Computed values

formula & symmetry & system & theory & remark & result \\
\hline
non-crystalline In-Ga oxide of metal composition In:Ga = 1:2 & - & In atom (bonded to 6 O; 2.46 Å from the defect) at an O vacancy holding two H (charge +2; as one H on metal and a hydroxyl; the missing O was bonded to 2 Ga; nearest metals Ga at 1.8 Å, Ga at 2.0 Å, Ga at 2.7 Å, In at 3.3 Å and In at 3.5 Å) & HSE06 on r2SCAN geometries & such values missed their lab check, which had only other elements; a learned potential made the glass & C_Q(¹¹⁵In) 191 MHz \\
gaseous ScCl2(OSiMe3)⁺ & - & doublet, cation of: dichloro(trimethylsiloxo)scandium & ωB97X-D3(BJ) & - & distance from the Sc centre to the nearest ligand Cl atom 2.245 Å; longest Sc(center)–Cl(ligand) distance 2.263 Å; internuclear separation R(Sc–O) 1.926 Å; angle Cl-Sc-Cl 123 deg; smallest ∠(Cl–Sc–O) 106 deg; maximum Cl-Sc-O angle 116 deg \\
Rh & Fm-3m, No. 225 & Re solute substituting for Rh at the edge dislocation with Burgers vector 1/2⟨110⟩, Burgers vector b = 1/2⟨110⟩, ξ = ⟨112⟩, glide on (111), linear defect density of 1 per 9.3 Å & DFT-PBEsol & the same calculation in r2SCAN missed its lab check in other metals & dislocation binding energy Eb (Eb > 0 means attraction) 0.16 eV \\
amorphous InGaZnO4 with 6.9 OH/nm² & - & band of the Hf-O stretch of O bonded to Ga and Hf (mixed with the Ga-O stretch of O bonded to Ga and Hf; one mode per cell) at the reacting site after the step O-H* + HfCl4 → O-HfCl3* + HCl, 1.2 nm² supercell & DFT-PBEsol & not checked against measurements; one small patch, and a learned potential made the glass; the product may have lower forms; rough, from few k-points & infrared band strength per cell, summed over the two in-plane axes 200 km/mol \\
SiGe (space group F-43m) doped with 7.3×10²⁰ cm⁻³ S occupying 3.12% of the Ge sublattice & - & periodically doped ordered alloy, neutral dopants in the -43m-symmetric configuration, cell held at the pristine r2SCAN size and shape, no spin-orbit interaction & HSE06 on r2SCAN geometries & not checked against measurements; another form is close in energy, and other methods may prefer it; its carriers are neither clearly free nor bound & VBM energy of the doped crystal relative to the pristine VBM, after alignment at the host cores -0.099 eV; unfolded spectral weight of the valence band maximum 96 %; VBM weight on S 1.4 % \\
the aqueous cleavage of the Si-N bond of Si(NHSiH3)2(NH2)-NHSiH3 (a cluster model of silicon nitride) by F⁻ with NH4⁺ & - & 3 further explicit waters, etchant at 1 mol/L, its parts already together, associative path & ωB97M-V/SMD//B3LYP-D4 & this method missed its lab check & ΔE(IM3, adduct) relative to separated reactants -48.2 kJ/mol; ΔE_elec of TS4 (Si–N cleavage) vs. separated reactants -38.3 kJ/mol; ΔE_elec of the product complex vs. separated reactants -111.8 kJ/mol \\
crystalline SiO2 in the α-cristobalite form, (101) face, with 4.9 F atoms/nm² & - & ligand transfer F* + Al(C2H5)3 → C2H5* + AlF(C2H5)2, which hands C2H5 to a top Si atom (originally bonded to 3 O and 1 F), surface unit cell of 1.63 nm² & HSE06-D3(BJ)//r2SCAN+rVV10 & r2SCAN+rVV10 missed its lab check on barriers; a higher saddle may lie on the way & barrier height measured from the adsorbed state 0.81 eV; relative energy of the transition state, with the separated reactants as zero 0.12 eV; ETS − E_products(ads) 1.53 eV; overall barrier height with desorption, max(Ej − Ei) for state j after state i 0.81 eV \\
In_6 on OH-covered monoclinic HfO2(-111) (terminal OH: 2.3 nm⁻², bridging OH: 2.3 nm⁻²) & - & no reaction with the surface & DFT-PBEsol & the same calculation in r2SCAN+rVV10 missed its lab check; the flat form isn't level & relative energy of the upright or heaped isomer with respect to the flat-lying isomer -0.45 eV \\
wurtzite GaN & P6_3mc, No. 186 & In_Ga-V_N pair, charge 0, spin 1/2, about Cs symmetry, nucleus: In with 3 N at 2.15 to 2.20 Å, part of the defect, 2.86 Å from the atom with the most spin & r2SCAN on HSE06 geometries & - & CQ(¹¹⁵In) -39.7 MHz; N↑ − N↓ in the atom's Voronoi cell 0.070 electrons \\
the reaction HCOOH* → CHOH* + O* on Ir(100) & - & - & harmonic transition-state theory on optB88-vdW//rev-vdW-DF2 & the same calculation in rev-vdW-DF2 missed its lab check on barriers & decadic logarithm of the forward rate coefficient in s⁻¹ at 200 °C 5.7; decadic logarithm of the forward rate coefficient in s⁻¹ at 300 °C 6.8; decadic logarithm of the forward rate coefficient in s⁻¹ at 400 °C 7.5; log10 of the reverse rate coefficient in s⁻¹ per surface site at 300 °C, for unit coverages of the reacting species 6.2; log10 of the fraction of gas-phase collisions with the surface that lead to reaction at 300 °C -2.3 \\
a-In–Ga–Zn–O with cation ratio In:Ga:Zn = 1:4:1 & - & O atom (bonded to 1 In, 2 Ga and 1 Zn; 2.44 Å from the defect) at interstitial H (charge -1; as a hydroxyl; nearest metals In at 2.4 Å, Ga at 2.5 Å, Ga at 2.7 Å, In at 2.8 Å and In at 2.8 Å) & LAK on r2SCAN geometries & such values missed their lab check; a learned potential made the glass; metals trap two of the electrons, and in HSE06 such forms are almost never as stable as charge +1; includes a lasting rearrangement of the glass & ¹⁷O QCC (C_Q) -4.54 MHz \\
alpha-Al2O3 & R-3c & Hf on Al's site next to La on Al's site, charge +2, spin 1/2, about C1 symmetry, nucleus: Al with 6 O at 1.78 to 2.03 Å, 1.97 Å from the atom with the most spin & PBEsol on HSE06 geometries & the isotropic part lacks core polarization & ²⁷Al isotropic hyperfine coupling constant -11.2 MHz; b(²⁷Al) = (A∥ − A_iso)/2 0.64 MHz \\